## bcc iron [Im-3m], substitutional gallium
RPBE results
remark: this method missed its lab check
change in formation energy at a hydrostatic volume change of -1.5%: 81 meV
change in formation energy at a hydrostatic volume change of +1.5%: -83 meV
change in formation energy at -2% biaxial strain in the (110) plane: 129 meV
change in formation energy at +2% biaxial strain in the (110) plane: -115 meV
change in formation energy at -1% strain under uniaxial stress along [100]: 15 meV
change in formation energy at +1% strain under uniaxial stress along [100]: -18 meV

## c-silicon, complex of substitutional zinc and hydrogen in an interstitial position, lowest formation energy configuration for each q
HSE06 results
change in formation energy at a hydrostatic volume change of -1.5% (charge 0): 96 meV
change in formation energy at a hydrostatic volume change of +1.5% (charge 0): -99 meV
change in formation energy at -1% strain under uniaxial stress along [110] in the most favourable orientation (charge 0): -10 meV
change in formation energy at +1% strain under uniaxial stress along [110] in the most favourable orientation (charge 0): -73 meV

## hexagonal lanthana, complex of a hafnium dopant on a lanthanum site and a strontium dopant on a lanthanum site, lowest formation energy configuration for each q
HSE06 results
remark: not checked against measurements
change in formation energy at a hydrostatic volume change of -1.5% (charge 0): -3 meV
change in formation energy at a hydrostatic volume change of +1.5% (charge 0): -20 meV
change in formation energy at -2% biaxial strain in the (001) plane (charge 0): -279 meV
change in formation energy at +2% biaxial strain in the (001) plane (charge 0): 131 meV
change in formation energy at -1% strain under uniaxial stress along [100] in the most favourable orientation (charge 0): -43 meV
change in formation energy at +1% strain under uniaxial stress along [100] in the most favourable orientation (charge 0): 0 meV

## bixbyite yttria, complex of a calcium dopant on an yttrium site and a silicon dopant on an yttrium site, lowest formation energy configuration for each q
HSE06 results
remark: not checked against measurements
change in formation energy at a hydrostatic volume change of -1.5% (charge 0): -143 meV
change in formation energy at a hydrostatic volume change of +1.5% (charge 0): 125 meV
change in formation energy at -2% biaxial strain in the (001) plane in the most favourable orientation (charge 0): -307 meV
change in formation energy at +2% biaxial strain in the (001) plane in the most favourable orientation (charge 0): 23 meV
change in formation energy at -1% strain under uniaxial stress along [110] in the most favourable orientation (charge 0): -59 meV
change in formation energy at +1% strain under uniaxial stress along [110] in the most favourable orientation (charge 0): -5 meV